Computed values

We ran LAK on r2SCAN geometries on Mn-doped β-Ga2O3 (C2/m, 4.17% of Ga sites substituted, 1.6×10²¹ cm⁻³) (periodic array of neutral dopants, site beside 6 O, at the undoped r2SCAN lattice, site symmetry m, no spin-orbit coupling) (remark: not checked against measurements; another form is close in energy, and other methods may prefer it) and found that its percentage contribution of manganese to the conduction band minimum (CBM) is 1.1 % and its CBM exchange splitting ΔEex (minority − majority) is 0.014 eV.